* ErCuO2 in P63/mmc: DFT (r2SCAN) volume 14.8 Å^3/atom
* Ca2PdO3 in Immm, No. 71: RPA on RPBE's orbitals, for r2SCAN's lowest face RPA surface energy 1.04 J m⁻²
* V5Ge3 in P6_3/mcm, No. 193, (0001) face: DFT (r2SCAN) WF 3.67 eV
* SnF4 in I4/mmm, No. 139: hybrid DFT (HSE06) theoretical direct gap E_g^dir 5.84 eV
* Ni2Pt5O12 in P2/m: r2SCAN+U largest atomic magnetic moment 1.69 μB, μ_0M_s 0.00 T, energy by which FM order is favored over the best competing order -20 meV per magnetic atom
* CsTa5W2Si14N28 in Pm, No. 6: DFT (r2SCAN) ΔH_f -1.19 eV per atom
* BeCN2 in Pna21: a calculation of effective masses (r2SCAN on HSE06's structure, without spin-orbit coupling) energy of the lowest opposite-spin conduction state above the conduction band minimum 0.00 eV, energy separation to the next conduction band at the CBM 1.18 eV, minimum splitting between the top two valence bands near the VBM 0.21 eV, effective hole mass m_h* along the direction of smallest mass 0.39 m0, effective hole mass m_h* along the direction of largest mass 1.69 m0, depth of the highest opposite-spin valence state below the valence band maximum 0.00 eV
* RbAg2Te2 in P2_1/m, No. 11: r2SCAN+rVV10 magnetization M 0.00 μB/atom
* CsKC8 in P-3m1, No. 164: r2SCAN+rVV10 ΔH_f -0.05 eV per atom
* NaCu31O48 in R3: r2SCAN+U volume 9.5 Å^3/atom
* HfSi2P4 in R-3m: DFT (r2SCAN) theoretical energy gap 0.00 eV
* RbRhSnO4 in P21/m: DFT (r2SCAN) volume 16.0 Å^3/atom